Simulation summary

NbCoSi in P4/nmm, (001) facet, 12.3 Å thick film by PBEsol => mean density of states in a window of roughly ±0.2 eV centred on EF 0.534 states/eV per atom
Zr₂Co₂Al in P4/mbm by PET-OMat-S (machine-learned potential) => bulk modulus 137 GPa
Fe₃Al₂Si in P6₃/mmc by OFR2 => mean density of states in a window of roughly ±0.4 eV centred on EF 0.479 states/eV per atom, spin polarisation near the Fermi level -43.18 %, largest local spin magnetic moment μ_spin 1.579 μB
GdCuOSe in P4/nmm by PBEsol => net spin moment 1.75 Bohr magnetons per atom